{"compound": "BaCaAg2P2", "space_group": "P-3m1", "method": "DFT-r2SCAN", "rms displacement at 298 K (P, c) [Å]": 0.129, "rms displacement at 298 K (P, perpendicular to c) [Å]": 0.086}
{"compound": "Ba3Bi2Te2S4", "space_group": "R-3m", "method": "r2SCAN+rVV10", "rms displacement at 298 K (S, c) [Å]": 0.110, "rms displacement at 298 K (S, perpendicular to c) [Å]": 0.113}
{"compound": "LaHfNbO6", "space_group": "P-31c", "method": "DFT-r2SCAN", "rms displacement at 298 K (O, c) [Å]": 0.092, "rms displacement at 298 K (O, perpendicular to c) [Å]": 0.089}
{"compound": "Sr2YOsO6", "space_group": "P21/c", "method": "DFT-r2SCAN", "rms displacement at 298 K (Os, a) [Å]": 0.051, "rms displacement at 298 K (Os, b) [Å]": 0.051, "rms displacement at 298 K (Os, c) [Å]": 0.052, "rms displacement at 298 K (O, a) [Å]": 0.087, "rms displacement at 298 K (O, b) [Å]": 0.091, "rms displacement at 298 K (O, c) [Å]": 0.089}
{"compound": "SrB2S4", "space_group": "Cccm", "method": "DFT-r2SCAN", "rms displacement at 298 K (S, a) [Å]": 0.082, "rms displacement at 298 K (S, b) [Å]": 0.096, "rms displacement at 298 K (S, c) [Å]": 0.096}
{"compound": "Ba2CdS3", "space_group": "Pnma", "method": "r2SCAN+rVV10", "rms displacement at 298 K (Ba, a) [Å]": 0.103, "rms displacement at 298 K (Ba, b) [Å]": 0.095, "rms displacement at 298 K (Ba, c) [Å]": 0.103, "rms displacement at 298 K (Cd, a) [Å]": 0.101, "rms displacement at 298 K (Cd, b) [Å]": 0.102, "rms displacement at 298 K (Cd, c) [Å]": 0.108}
{"compound": "FrBr2", "space_group": "I4/mmm", "method": "r2SCAN+rVV10", "rms displacement at 298 K (Fr, c) [Å]": 0.212, "rms displacement at 298 K (Fr, perpendicular to c) [Å]": 0.192, "rms displacement at 298 K (Br, c) [Å]": 0.195, "rms displacement at 298 K (Br, perpendicular to c) [Å]": 0.206}
{"compound": "MgInRhO4", "space_group": "P4122", "method": "DFT-r2SCAN", "rms displacement at 298 K (O, c) [Å]": 0.074, "rms displacement at 298 K (O, perpendicular to c) [Å]": 0.074}